We ran HSE06 hybrid DFT on Ga on Sn's site next to interstitial H in rutile SnO2 (P42/mnm) (charge +1, spin 1/2, about C1 symmetry, nucleus: H with 1 O at 0.98 Å, part of the defect, 2.45 Å from the atom with the most spin) and found that its eigenvalue of A(¹H) closest to zero is -3.47 MHz, its ¹H principal hyperfine coupling constant (intermediate in magnitude) is -5.79 MHz and its ¹H principal hyperfine coupling constant (largest in magnitude) is 9.96 MHz.